Calculated properties

Task: estimate the LAK on r2SCAN geometries result for an O atom (bonded to 2 Ga and 1 Zn; 3.33 Å from the defect) at an O vacancy holding one H (charge +1; as H on metal; the missing O was bonded to 1 In, 1 Ga and 1 Zn; nearest metals In at 2.1 Å, Zn at 2.4 Å, Ga at 3.3 Å, In at 3.5 Å and Zn at 3.7 Å) in amorphous InGaZnO4 of low density (5.24 g/cm³) (remark: such values missed their lab check; a learned potential made the glass; includes a lasting rearrangement of the glass).
Answer: quadrupole coupling C_Q of ¹⁷O 4.77 MHz

Q: What does HSE06 on r2SCAN geometries give for an O atom (bonded to 2 In and 1 Zn; 3.54 Å from the defect) at interstitial H (charge +1; as a hydroxyl; nearest metals Ga at 2.5 Å, Zn at 2.6 Å, In at 2.8 Å, In at 2.8 Å and In at 3.0 Å) in In-Ga-Zn oxide (amorphous, 2:2:1 metal atomic ratio) (remark: such values missed their lab check; a learned potential made the glass)?
A: The quadrupole coupling C_Q of ¹⁷O is 5.06 MHz.

Q: What does LAK on r2SCAN geometries give for an O atom (bonded to 1 In and 3 Zn; to 1 In and 2 Zn without the defect; 3.30 Å from the defect) at interstitial H (charge +1; as a hydroxyl; nearest metals Zn at 2.3 Å, Ga at 2.4 Å, Ga at 2.7 Å, Zn at 2.8 Å and Zn at 3.2 Å) in In-Ga-Zn oxide (amorphous, 1:1:4 metal atomic ratio) (remark: such values missed their lab check; a learned potential made the glass; includes a lasting rearrangement of the glass)?
A: The quadrupole coupling C_Q of ¹⁷O is 1.51 MHz.

Task: estimate the HSE06 on r2SCAN geometries result for an O atom (bonded to 1 In, 1 Ga and 1 Zn; 3.61 Å from the defect) at an O vacancy holding one H (charge +1; as H on metal; the missing O was bonded to 2 In and 2 Zn; nearest metals Zn at 1.8 Å, Zn at 2.0 Å, In at 2.3 Å, In at 2.6 Å and Ga at 3.4 Å) in In-Ga-Zn oxide (amorphous, 2:1:1 metal atomic ratio) (remark: such values missed their lab check; a learned potential made the glass).
Answer: quadrupole coupling C_Q of ¹⁷O 5.53 MHz